{"formula": "HNMe2 adsorbed on bare hexagonal La2O3(0001)", "case": "coverage 0.83 per nm², intact", "xc": "r2SCAN+rVV10", "shortest bond from adsorbate N to surface La [Å]": 2.72}